{"formula": "K3TlNbO3F3", "sg": "Aem2", "xc": "r2SCAN+rVV10", "volume [Å³ per atom]": 17.0}